At the HSE06 on r2SCAN+rVV10 geometries level, rutile TiO2 with 1 Al for Ti and 1 F for O in 8 formula units (lowest arrangement found, (110) film at 0% biaxial strain, space group Cm) (remark: not checked against measurements) shows a calculated band gap Eg of 3.65 eV.
According to PBEsol, tetragonal (P42/nmc) HfO2:In with In at a cation-site fraction of 6.25% and compensating V_O at an O-site fraction of 1.56% (film constrained in plane to the (111) net of the polar phase, biaxially strained by 0%, own lowest-energy orientation, alloy modeled by one Hf30In2O63 SQS) (remark: not checked against measurements; the tetragonal cell is distorted, and is tetragonal only on average) has a calculated band gap Eg (counting any defect levels) of 3.51 eV.
At the HSE06 on r2SCAN+rVV10 geometries level, non-polar orthorhombic (Pbcn) HfO2 with Sr on 3.12% of the cation sites and compensating vacancies on 1.56% of the O sites (stress-free, one quasi-random Hf31SrO63 cell) (remark: not checked against measurements) shows a calculated band gap Eg (counting any defect levels) of 5.31 eV.
According to rev-vdW-DF2 with spin-orbit coupling, a 5-layer stack of BN in Ab Ca Bc Cb Ba stacking (stacking listed bottom to top, anions in uppercase) (remark: not checked against measurements) has a calculated band gap Eg of 4.19 eV.
According to DD-PBE0 on r2SCAN+rVV10 geometries, Ca-substituted perovskite SrTiO3 (4 Ca on Sr sites per 8 formula units) (one special quasirandom structure, (111) epitaxial film, biaxial misfit strain 0%, P1) (remark: not checked against measurements) has a calculated band gap Eg of 3.58 eV.
According to PBEsol, Si-doped monoclinic HfO2 (P21/c) with 12.5% of the cations substituted and the dopants clustered on neighboring sites (Hf28Si4O64 cell at its equilibrium lattice parameters) (remark: not checked against measurements; the monoclinic phase is strongly distorted) has a calculated band gap Eg (counting any defect levels) of 3.61 eV.
According to HSE06 on r2SCAN+rVV10 geometries, monoclinic (P21/c) HfO2 with Si on 12.5% of the cation sites (stress-free, one quasi-random Hf28Si4O64 cell) (remark: not checked against measurements; the monoclinic phase is strongly distorted) has a calculated band gap Eg (counting any defect levels) of 5.88 eV.
At the r2SCAN+rVV10 level, Sc,Ta:Hf0.5Zr0.5O2, orthorhombic Pbcn, 3.12% Sc + 3.12% Ta on cation sites (fully relaxed Hf15Zr15ScTaO64 supercell, one special quasi-random structure) (remark: not checked against measurements) shows a calculated band gap Eg (counting any defect levels) of 4.76 eV.